{"compound": "amorphous InGaZnO4", "system": "H atom (neighbours Zn at 1.75 Å (which has 4 O); nearest O at 2.52 and 2.56 Å) with the most spin in its sphere at interstitial H (charge 0; as H on metal; nearest metals Zn at 1.8 Å, Zn at 2.3 Å, In at 3.2 Å, Ga at 3.2 Å and In at 3.3 Å)", "method": "DFT-r2SCAN", "remark": "a learned potential made the glass; the structure isn't a minimum in HSE06; this form is never the stable one in HSE06", "integrated s spin density within the atom's PAW sphere [electrons]": 0.268}